| Compound | Symmetry | observed | Theory | Theoretical band-gap energy [eV] |
|---|---|---|---|---|
| HgTe | P63/mmc, hexagonal | HgTe (F-43m): band gap = 0.0 eV (300 K) | GGA-PBEsol | 0.00 |
| Hf3TiO8 | P-43m, cubic | - | MS2 | 3.87 |